Calculated properties

DFT (PBEsol) predicts that a (010)-oriented orthorhombic Ga2Mg5Ba surface (Immm, no. 71) (12.2 Å film) (remark: doubtful) has a N(E) within ~0.2 eV of EF of 0.467 states/eV per atom. hybrid DFT (HSE06) predicts that a (100)-oriented tetragonal SrRbSb surface (P4/nmm, no. 129) (5.6 Å film) has a mean NN distance of 3.296 Å, a film thickness t from the outermost nuclear positions of 3.013 Å and a minimum atomic pair distance r_min of 3.205 Å. MACE-MPA-0 (machine-learned potential) predicts that a neutral Co vacancy (VCo) in orthorhombic Ni2Co (Immm, no. 71) (27-atom cell, Ni-rich) has a defect formation energy of 1.68 eV. DFT (PBEsol) gives tetragonal AuCuRb2Cl6 (I4/mmm, no. 139) a V/N of 25.7 Å³/atom. MACE-MPA-0 (machine-learned potential) gives a (001)-oriented orthorhombic MnWTa2 surface (Pmma, no. 51) (8.8 Å film) a γ_surf of 3.02 J m⁻². DD-r²SCANH gives orthorhombic ordered MgTe0.75S0.25 (Amm2, no. 38) a calculated energy gap of 3.23 eV. DFT (r2SCAN) predicts that a Mn-for-Pt substitution (MnPt) in trigonal In3Pt2 (P-3m1, no. 164) (1 in 12) has a substitution energy E_sub of 1.65 eV. optB88-vdW predicts that a neutral Mg vacancy in MgZrCu4 (F-43m) (24-atom cell, from the pure elements) (remark: doubtful: it includes the strain energy of another functional's geometry) has a defect formation energy of 1.82 eV. DFT (LDA) predicts that a neutral Al vacancy (VAl) in rhombohedral AlBN2 (R3m, no. 160) (64-atom cell, from the pure elements) (remark: doubtful: it includes the strain energy of another functional's geometry) has a defect formation energy of 8.64 eV. DFT (PBEsol) gives the (100) surface of CoCu5Al (I4mm) (3.9 Å film) a N(E) within ~0.2 eV of EF of 0.586 states/eV per atom, a DOS spin polarization near EF of -15.95 % and a maximum local spin moment of 1.849 Bohr magnetons. DFT (LDA) predicts that a neutral K vacancy in KVCl6 (F-43m) (32-atom cell) (remark: doubtful) has a net spin magnetization integrated over the cell of 0.000 Bohr magnetons and a maximum local spin moment of 0.000 Bohr magnetons. hybrid DFT (HSE06) predicts that a neutral Zr vacancy (VZr) (site 1 of 2) in orthorhombic ZnTiZr4 (Cmmm, no. 65) (36-atom cell) has a N(E) within ~0.4 eV of EF of 0.960 states/eV per atom. MS-PBEl gives Au substituting for Cu in TiAgCu4 (F-43m) (1 in 16) a N(E) within ~0.4 eV of EF of 0.586 states/eV per atom. r²SCAN-L gives a Ti-for-Hf substitution (TiHf) in rhombohedral WNb3HfC5 (R3m, no. 160) (1 in 4) (remark: doubtful: it includes the strain energy of another functional's geometry) a substitution energy E_sub of 0.20 eV. MACE-MPA-0 (machine-learned potential) predicts that hexagonal Sn2MnZr3Hf3 (P-62m, no. 189) has an enthalpy of formation of -0.38 eV per atom. r²SCAN+SOC predicts that a (11-20)-oriented hexagonal Ta2BP surface (P63/mmc, no. 194) (5.0 Å film) (remark: doubtful: it includes the strain energy of another functional's geometry) has a γ_surf of 3.18 J m⁻². MACE-MPA-0 (machine-learned potential) predicts that the (100) surface of NpAsTe (P4/nmm) (10.1 Å film) has a γ_surf of 0.90 J m⁻². hybrid DFT (HSE06) predicts that a Sb-for-Cr substitution (SbCr) in cubic Mn4CrW (F-43m, no. 216) (1 in 4) has a N(E) within ~0.4 eV of EF of 0.863 states/eV per atom. DFT (PBEsol) predicts that orthorhombic Ni5Ta (Cmmm, no. 65) has a frequency of the lowest Γ-point optical mode (negative values denote imaginary frequencies) of 151.7 cm⁻¹. HSE12 gives Ag2Cr2SiS6 (C2/m) (remark: not the ground state) a calculated energy gap of 2.16 eV. DFT (PBEsol) gives a Ta-for-Mo substitution (TaMo) in Chevrel-phase Mo6NpSe8 (R-3, no. 148) (1 in 12) a net spin magnetization integrated over the cell of 7.225 Bohr magnetons, a maximum local spin moment of 3.525 Bohr magnetons, a N(E) within ~0.4 eV of EF of 0.683 states/eV per atom and a DOS spin polarization near EF of 54.53 %. DFT (r2SCAN) gives a (11-20)-oriented trigonal FeMgRb2H6 surface (P-3m1, no. 164) (9.0 Å film) a calculated smallest direct gap of 0.867 eV. HSEsol gives the (100) surface of Cd3Hg2S3Se2 (C2) (14.1 Å film) an E_vac − E_CBM of 4.91 eV. DFT (r2SCAN) predicts that a (001)-oriented monoclinic RuMgO4 surface (P2/c, no. 13) (12.6 Å film) has a γ_surf of 1.14 J m⁻². DFT (r2SCAN) predicts that Pt substituting for Pd (12-fold site) in Pd5AgSi (P4/mmm) (1 in 20) has a substitution energy E_sub of 0.19 eV. HSEsol predicts that the (110) surface of Ti3MoN2 (C2/m) (11.3 Å film) (remark: doubtful: it includes the strain energy of another functional's geometry) has a γ_surf of 2.80 J m⁻². DFT (r2SCAN) gives monoclinic Mn6WMo2Si3 (C2/m, no. 12) a mean separation ⟨d⟩ between tungsten and its 8 closest neighbors of 2.492 Å and a mean separation ⟨d⟩ between molybdenum and its 8 closest neighbors of 2.491 Å. rVV10 gives a neutral S vacancy (VS) (next to 1 Nb and 2 Ta) in orthorhombic MoNbTa2S8 (Pmm2, no. 25) (24-atom cell) a N(E) within ~0.4 eV of EF of 0.446 states/eV per atom. PBEsol+D3(BJ) predicts that neutral antisite In on the P sublattice (InP) (next to 1 Al and 3 In) in rhombohedral Al3InP3As (R3m, no. 160) (32-atom cell) (remark: doubtful) has a net spin magnetization integrated over the cell of 0.190 Bohr magnetons and a maximum local spin moment of 0.018 Bohr magnetons. AM05 predicts that an I-for-Te substitution (ITe) in cubic ordered Mg0.75Hg0.25Te (P-43m, no. 215) (1 in 16) has a calculated largest energy gap near the Fermi level of 1.428 eV and a calculated HOMO-LUMO energy gap ΔEHL of 0.000 eV. DFT (r2SCAN) gives a Li-for-Mn substitution (LiMn) in tetragonal NiCo5Mn2 (I4/mmm, no. 139) (1 in 8) a N(E) within ~0.4 eV of EF of 0.839 states/eV per atom, a DOS spin polarization near EF of -60.66 %, a net spin magnetization integrated over the cell of 63.09 Bohr magnetons and a maximum local spin moment of 3.538 Bohr magnetons. DFT (r2SCAN) predicts that a (001)-oriented tetragonal Nb4TiC4 surface (I4/m, no. 87) (4.4 Å film) has a calculated energy gap of 0.00 eV.